Calculated properties

When the reaction Mo(CH2CHCH2)Cp(CO)2* → Mo(CH2CHCH2)Cp(CO)* + CO* on Mo(110) precovered with 1.7 CH2CHCH2 per nm² (1.75 nm² cell) is calculated with harmonic transition-state theory on optB88-vdW//rev-vdW-DF2 (remark: the same calculation in rev-vdW-DF2 missed its lab check on clean surfaces' barriers; may be too fast, as any rise to the separated fragments isn't counted), the log10 of the reactive uptake coefficient at 300 °C, excluding site blocking by the layer is 0.0.
When an In atom (neighbours O at 2.14, 2.18, 2.22, 2.23, 2.27 and 2.51 Å; nearest metal Ga at 2.97 Å; 5.29 Å from the defect) at an O vacancy (charge +1; the missing O was bonded to 1 Ga and 2 Zn; nearest metals Ga at 1.8 Å, Zn at 2.0 Å, Zn at 2.2 Å, Zn at 3.0 Å and Ga at 3.6 Å) in low-density amorphous InGaZnO₄ (5.24 g/cm³) is calculated with LAK on r2SCAN geometries (remark: not checked against measurements; a learned potential made the glass; the isotropic part lacks core polarization; this form is never the stable one in HSE06), the A_iso(¹¹⁵In) is 47.6 MHz, the A_min(¹¹⁵In) (hyperfine principal value of smallest magnitude) is 46.8 MHz, the ¹¹⁵In hyperfine coupling tensor principal component (intermediate in magnitude) is 47.1 MHz and the A_max(¹¹⁵In) (hyperfine principal value of largest magnitude) is 48.8 MHz.